| formula | symmetry | functional | bulk modulus K [GPa] |
|---|---|---|---|
| MoPtCo | No. 11 | PBEsol | 284 |
| Mo16AgAu | No. 12 | PBEsol | 253 |
| Pd2PtNi9 | No. 123 | MACE-MPA-0 (machine-learned potential) | 200 |
| Mg2ZrCu | No. 63 | SevenNet-l3i5 (machine-learned potential) | 67 |